Calculated properties

Yb4S3O (#221) was studied in MACE-MPA-0 (machine-learned potential) (remark: doubtful: the cell and its end members may not have kept one structure), where its mixing energy relative to YbO and YbS in the Fm-3m structure equals 256.7 meV atom⁻¹.